Formula, Symmetry, Case, Theory, Calculated E_gap [eV]
Ga2SeS, Cm, -, PBEsol+D3, 1.0
NaAlP2S6, C2, -, DD-r²SCANH, 4.4
LiCuIn2Te3Se, Cm, -, PBEsol+U, 0.4
Sn2GeSTe2, Cm, -, HSE06, 0.3
Cs2POF5, I4mm, -, r²SCAN, 5.3
LiTlO2, P3m1, -, PBEsol, 0.9
rubidium strontium cadmium chloride (Rb2SrCdCl6), Fm-3m, -, LC-ωPBE, 11.1
AgGaSeTe, Cc, P = 1.5 GPa, HSE06, 1.3
indium bismuth oxide (InBiO4), P2/c, (001) plane strained biaxially by +3%, PBEsol+D3(BJ), 0.0
AlNbO4 (aluminum orthoniobate), F-43m, -, HSE06, 6.6
Cu2CdGeS2Se2, Fmm2, -, evGW@r²SCAN, 0.7
intermetallic SrCu2, Fd-3m, keeping the SrPt2 lattice, PBEsol, 0.0